1. gallium nitride, Mn-O pair (Mn<sub>Ga</sub>–O<sub>N</sub>), charge +1, spin 2, about Cs symmetry, nucleus: Ga with 4 N at 1.94 to 1.95 Å, 3.11 Å from the atom with the most spin, mean of 2 alike: r2SCAN on HSE06 geometries ⁶⁹Ga nuclear quadrupole coupling eQV_zz/h 4.87 MHz, spin-up minus spin-down electron count in the atom's Voronoi cell 0.012 electrons
2. β-gallium(III) oxide (C2/m), Ca-Sn pair (Ca<sub>Ga</sub>–Sn<sub>Ga</sub>), charge +1, spin 1/2, on the Ga site with 6 O at a mean 2.00 Å and the Ga site with 6 O at a mean 2.00 Å, about C1 symmetry, nucleus: Ga with 6 O at 1.94 to 2.08 Å, 4.38 Å from the atom with the most spin: DD-PBE0 on HSE06 geometries ⁶⁹Ga nuclear quadrupole coupling eQV_zz/h 11.4 MHz, spin-up minus spin-down electron count in the atom's Voronoi cell 0.000 electrons